compound, system, theory, average Bader charge per Hf atom [e], average Bader charge per O atom [e], average Bader charge per N atom [e]
antipolar o-phase (Pbca) of HfO2 in which N replaces 3.12% of the host anions and charge-balancing vacancies take up 1.56% of the O sublattice, "coherent with the polar phase's (111) plane at 0% biaxial strain, in its own energetically preferred orientation, Hf32O61N2 simulation cell", r2SCAN+rVV10, 2.71, -1.37, -1.73